| Crystal | Space group | Theory | Energy of formation [eV per atom] | observed |
|---|---|---|---|---|
| 1T-TiS2 | P-3m1 | r²SCAN+rVV10 | -1.51 | formation enthalpy = -407.1 kJ/mol (A (low-temperature solid), 298 K) |